{"compound": "Y3RhPt2In3", "space_group": "P-62m", "method": "r2SCAN meta-GGA", "volume per atom [Å3/atom]": 21.5}
{"compound": "sanguite (CuKCl3)", "method": "HSE06 hybrid DFT", "calculated band gap [eV]": 2.97}
{"compound": "BaRhBi2", "space_group": "Cmcm", "method": "r2SCAN+rVV10", "calculated E_gap with SO coupling [eV]": 0.00}
{"compound": "CuK2F5", "space_group": "P4/mmm, tetragonal", "method": "HSE06 hybrid DFT", "calculated smallest valence-to-conduction band separation at the same k-point [eV]": 3.65}
{"compound": "Sc3Ni4Sn2", "space_group": "P-3m1", "method": "r2SCAN meta-GGA", "bare intraband plasma frequency ħω_p [eV]": 2.42, "minimum principal-axis bare plasma energy ħω_p,min [eV]": 2.14, "lowest bulk plasmon energy [eV]": 14.52, "solar absorptance of an opaque sample [%]": 49, "visible light transmission (VLT) through a 10 nm film [%]": 31, "spectral width of the hyperbolic regime [eV]": 0.00}
{"compound": "AlCu7Y2", "space_group": "P-4m2, tetragonal", "method": "r2SCAN meta-GGA", "ε_2^inter(0.5 eV)": 115, "ε_2^inter(0.75 eV)": 70, "ε_2^inter(1 eV)": 31, "ε_2^inter(1.25 eV)": 22, "ε_2^inter(1.5 eV)": 14, "ε_2^inter(2 eV)": 8.6}
{"compound": "GaFe3N", "space_group": "R-3m, rhombohedral", "method": "r2SCAN meta-GGA", "ε_2^inter(3 eV)": 19, "ε_2^inter(5 eV)": 10}
{"compound": "UAg3Sr2S6", "space_group": "C2/m, monoclinic", "method": "r2SCAN meta-GGA", "net magnetic moment μ [μB/atom]": 0.00}
{"compound": "Hg2SO4", "space_group": "P2/c", "method": "r2SCAN+rVV10", "B_0 [GPa]": 49}
{"compound": "HfZn3", "space_group": "Pm-3m", "method": "r2SCAN meta-GGA", "formation energy from the elements [eV per atom]": -0.22}
{"compound": "InRhMg3", "space_group": "C2/m, monoclinic", "method": "r2SCAN meta-GGA", "d_NN(Mg–Rh) [Å]": 2.65, "d_NN(Rh–In) [Å]": 2.66}
{"compound": "MgCd4Te5", "space_group": "I-4m2", "method": "r2SCAN+rVV10", "average Bader volume of Mg [Å^3]": 7.7, "average Bader volume of Cd [Å^3]": 24.6, "average Bader volume of Te [Å^3]": 47.6}